Within LAK with a full core hole on r²SCAN geometries, an O atom (neighbours In at 2.00 Å (which has 4 O), In at 2.03 Å (5 O), In at 2.19 Å (5 O); 3.04 Å from the defect) at an O vacancy (charge +2; the missing O was bonded to 1 In and 2 Zn; nearest metals In at 2.4 Å, Zn at 2.4 Å, Zn at 2.7 Å, In at 3.6 Å and In at 3.7 Å) in a-InZnO (In:Zn = 5:1) (1 eV smearing, energy calibration from the experimental ZnO peak position) (remark: not checked against measurements; a learned potential made the glass) is found to have a σ_peak (O K-edge absorption, 1st of 3 peaks) of 0.76 Mb, an O K-edge XAS intensity at the top of peak 2 of 3 (as a cross section) of 0.52 Mb and an O K-edge XANES intensity at the top of peak 3 of 3 (as a cross section) of 0.39 Mb. The reaction OH* + MeSO3H → O3SMe* + H2O (surface group's replacement) on hydroxylated anatase TiO2(001) surface with a terminal OH density of 4.7 nm⁻² (1.28 nm² slab cell) was studied in r²SCAN+rVV10 (remark: the saddle covers only a later part of the step), where its net charge of the reacting Ti atom from Bader analysis of the transition state equals 2.32 e and its net charge of the reacting H atom from Bader analysis of the transition state equals 0.65 e.